DFT results

crystal; space group; functional; result
TiCs2Cl2F4; C2/m; r2SCAN+rVV10; "quadrupole coupling size (Ti) 52.7 MHz; highest NQR line (Ti) 11.2 MHz; field gradient Vzz (Cl) 8.84 ×10²¹ V/m²; field gradient's asymmetry (Cl) 0.09; quadrupole coupling size (Cl) 17.5 MHz; highest NQR line (Cl) 8.74 MHz"
Sn4Pt3IrLa2; P-4m2; r2SCAN; "mean Bader basin volume (La) 22.7 Å³; mean Bader basin volume (Ir) 24.5 Å³; mean Bader basin volume (Pt) 25.7 Å³; mean Bader basin volume (Sn) 19.6 Å³"
Li4Tl3Pb; I4/mmm; r2SCAN; states at Fermi level with spin-orbit coupling 0.22 per eV per atom
KTcCl5; P-1; r2SCAN+rVV10; "field gradient Vzz (K) 0.91 ×10²¹ V/m²; field gradient's asymmetry (K) 0.47; quadrupole coupling size (K) 1.32 MHz; highest NQR line (K) 0.685 MHz"
AgK2Rb3Br6; C2/m; r2SCAN+rVV10; energy of formation -1.69 eV per atom
CrSrN3; Cmcm; r2SCAN; "sunlight absorbed by an opaque piece 55 %; daylight through a 10 nm film 33 %; width of hyperbolic range 0.00 eV; mean interband ε2 from 800 to 2500 nm 16"
AuCuCsBr6; P1; r2SCAN+rVV10 shifted to the HSE06 gap; "calculated onset above band gap 0.10 eV; onset of direct absorption at 10 per μm 2.14 eV; direct absorption at 589 nm 5.9 per μm; efficiency of an ideal solar cell 0.5 μm thick by direct absorption 21.1 %"
AsTeO5; C2/c; r2SCAN; "wavelength (dip in reflectance) 580 nm; reflectance (dip in reflectance) 8 %"
IrBiF8; P21/m; r2SCAN+rVV10; "elastic constant (C44) 11.9 GPa; elastic constant (C55) 14.1 GPa; elastic constant (C66) 9.8 GPa; elastic constant (C15) 6.5 GPa; elastic constant (C25) 2.8 GPa; elastic constant (C35) 0.0 GPa"
Cs5GeAs3; Pnma; HSE06; calculated band gap 1.35 eV
C14H12BrN5O2; P-1; r2SCAN+rVV10; "mean Bader charge (C) 0.48 e; mean Bader charge (H) 0.24 e; mean Bader charge (O) -1.23 e; mean Bader charge (N) -1.27 e; mean Bader charge (Br) -0.75 e"
maricite FeNaPO4; -; r2SCAN+U shifted to the HSE06 gap; "onset of direct absorption at 1 per μm 4.28 eV; calculated onset above band gap 0.21 eV; onset of direct absorption at 10 per μm 6.43 eV; direct absorption at 589 nm 0.00 per μm; efficiency of an ideal solar cell 0.5 μm thick by direct absorption 0.0 %"
Pd2Ni2TiZr2As4; Pm; r2SCAN; "electrons per atom (filled shells, Zr 4d) 3.1; band centre from the Fermi level (filled shells, Zr 4d) -3.04 eV; electrons per atom (filled shells, Ti 3d) 2.9; band centre from the Fermi level (filled shells, Ti 3d) -2.31 eV; electrons per atom (filled shells, Ni 3d) 8.9; band centre from the Fermi level (filled shells, Ni 3d) -2.13 eV"
CaZrB2O6; R-3; r2SCAN with spin–orbit coupling; "valence spin splitting 0.00 meV; valence spin splitting coefficient α 0.00 eV Å; conduction spin splitting 0.00 meV; conduction spin splitting coefficient α 0.00 eV Å"
SrCs2P4O12; I-4; r2SCAN; energy of formation -2.59 eV per atom
ordered CaTe0.25Se0.75; P2/c; r2SCAN+rVV10 shifted to the HSE06 gap; "calculated onset above band gap 0.85 eV; onset of direct absorption at 10 per μm 3.77 eV; direct absorption at 589 nm 0.00 per μm; efficiency of an ideal solar cell 0.5 μm thick by direct absorption 1.4 %"